Simulation summary

## K3PbRh3O8 (R-3m)
r2SCAN results
first-neighbor distance r(Rh–O): 2.07 Å
first-neighbor distance r(Pb–O): 2.23 Å
first-neighbor distance r(K–O): 2.70 Å

## Ca$_5$Cu$_2$Ag (No. 140)
r2SCAN results
d$_{NN}$(Cu–Cu): 2.43 Å
first-neighbor distance r(Ca–Cu): 3.06 Å
first-neighbor distance r(Ca–Ag): 3.29 Å

## Yb$_3$AuIn$_3$Ge$_2$ (No. 189)
r2SCAN results
first-neighbor distance r(In–Ge): 2.81 Å
first-neighbor distance r(Au–In): 2.86 Å
first-neighbor distance r(Yb–Au): 3.07 Å

## KScBr$_4$ (No. 15)
r2SCAN+rVV10 results
first-neighbor distance r(Sc–Br): 2.53 Å
first-neighbor distance r(K–Br): 3.16 Å

## Ag3ScSb3Se8 (R-3m)
r2SCAN results
first-neighbor distance r(Sc–Se): 2.75 Å
first-neighbor distance r(Ag–Se): 2.81 Å
first-neighbor distance r(Sb–Se): 2.85 Å

## AmSn$_3$I$_8$ (No. 156)
r2SCAN+rVV10 results
first-neighbor distance r(Sn–I): 3.19 Å
first-neighbor distance r(Am–I): 3.21 Å

## In$_2$RhS$_4$ (No. 74)
r2SCAN results
first-neighbor distance r(Rh–S): 2.40 Å
first-neighbor distance r(In–S): 2.54 Å

## Ca3NF3 (Pm-3m)
r2SCAN results
first-neighbor distance r(Ca–F): 2.39 Å
first-neighbor distance r(Ca–N): 2.39 Å

## Ce$_2$H$_2$I$_3$Cl (No. 156)
r2SCAN+rVV10 results
first-neighbor distance r(Ce–H): 2.38 Å
first-neighbor distance r(Ce–Cl): 2.91 Å
first-neighbor distance r(H–I): 3.20 Å
first-neighbor distance r(Ce–I): 3.23 Å

## CaMnPdAs2 (I-4m2)
r2SCAN results
first-neighbor distance r(Mn–As): 2.54 Å
first-neighbor distance r(Pd–As): 2.54 Å
first-neighbor distance r(Ca–As): 3.22 Å

## V$_2$Fe$_4$GeSi (No. 123)
r2SCAN results
first-neighbor distance r(Fe–Si): 2.45 Å
first-neighbor distance r(V–Fe): 2.45 Å
first-neighbor distance r(Fe–Ge): 2.48 Å

## NaAc$_3$S$_4$ (No. 221)
r2SCAN+rVV10 results
first-neighbor distance r(Ac–S): 3.02 Å
first-neighbor distance r(Na–S): 3.02 Å

## Fr$_2$CuMnS$_4$ (No. 70)
r2SCAN+rVV10 results
first-neighbor distance r(Mn–S): 2.13 Å
first-neighbor distance r(Cu–S): 2.27 Å
first-neighbor distance r(Fr–S): 3.54 Å

## Ti6WRu5 (Immm)
r2SCAN results
first-neighbor distance r(Ti–Ru): 2.65 Å
first-neighbor distance r(Ti–W): 2.67 Å

## Rb$_3$Ta$_2$NCl$_{10}$ (No. 139)
r2SCAN+rVV10 results
first-neighbor distance r(Ta–N): 1.85 Å
first-neighbor distance r(Ta–Cl): 2.39 Å
first-neighbor distance r(Rb–Cl): 3.31 Å

## ZrTiSbAs (No. 187)
r2SCAN results
first-neighbor distance r(Ti–As): 2.56 Å
first-neighbor distance r(Zr–As): 2.68 Å
first-neighbor distance r(Ti–Sb): 2.84 Å
first-neighbor distance r(Zr–Sb): 2.95 Å

## Th$_2$H$_2$TeS$_2$ (No. 166)
r2SCAN+rVV10 results
first-neighbor distance r(Th–H): 2.37 Å
first-neighbor distance r(Th–S): 2.77 Å
first-neighbor distance r(H–Te): 3.15 Å

## Sr$_4$Ni$_3$Bi$_8$ (No. 115)
r2SCAN+rVV10 results
first-neighbor distance r(Ni–Bi): 2.54 Å
d$_{NN}$(Bi–Bi): 3.22 Å
first-neighbor distance r(Sr–Ni): 3.38 Å

## Li$_6$HO(PO$_4$) (No. 216)
r2SCAN results
first-neighbor distance r(P–O): 1.54 Å
first-neighbor distance r(Li–O): 1.91 Å
first-neighbor distance r(Li–H): 2.89 Å

## RuAgZn2 (P4/mmm)
r2SCAN results
first-neighbor distance r(Ag–Zn): 2.65 Å
first-neighbor distance r(Ru–Zn): 2.65 Å

## CsIrO$_3$ (No. 194)
r2SCAN results
first-neighbor distance r(Ir–O): 1.97 Å
first-neighbor distance r(Cs–O): 3.22 Å

## SrZnOTe (P212121)
r2SCAN results
first-neighbor distance r(Zn–O): 1.95 Å
first-neighbor distance r(Sr–O): 2.42 Å
first-neighbor distance r(Zn–Te): 2.69 Å

## Ce₃PbSe₈Tl₃ (R-3m)
r2SCAN+rVV10 results
first-neighbor distance r(Ce–Se): 2.88 Å
first-neighbor distance r(Pb–Se): 3.05 Å
first-neighbor distance r(Tl–Se): 3.27 Å

## KPr(CO$_3$)$_2$ (No. 15)
r2SCAN results
first-neighbor distance r(C–O): 1.27 Å
first-neighbor distance r(Pr–O): 2.40 Å
first-neighbor distance r(K–O): 2.83 Å